According to a mean-field microkinetic model on optB88-vdW//rev-vdW-DF2 (worse than guessing on published processes), thermal atomic layer deposition of Mo on Mo(111) from Mo(C6H6)2 and O3, with Mo(C6H6)2 dosed first (doses: 10 Pa for 2 s then 100 Pa for 10 s, with 5 s purges) (remark: this model missed its lab check; the growth of metal is probably false, as such processes give oxides; the model has no sink for the precursor's carbon, so any that stays limits growth; saturation is unsure, as dense layers rebuild the surface; self-limited growth, with solid MoO2 favoured) has a net number of Mo atoms deposited per unit area per cycle at 300 °C of 1.6 atoms/nm².

According to a mean-field microkinetic model on optB88-vdW//rev-vdW-DF2 (worse than guessing on published processes), MoCl5/SiH4/H2 thermal ALD of MoSi2 on Si-terminated hexagonal MoSi2(10-11) (doses: 10 Pa for 2 s then 100 Pa for 10 s then 100 Pa for 10 s, with 5 s purges) (remark: this model missed its lab check; some by-products' volatility is assumed; saturation is unsure, as dense layers rebuild the surface; etching; that may be false, as this functional puts deposition too far uphill; the amount may depend on the film's assumed reach) has a net number of Mo atoms deposited per unit area per cycle at 300 °C of -0.46 atoms/nm² and a net number of Si atoms deposited per unit area per cycle at 300 °C of -0.92 atoms/nm².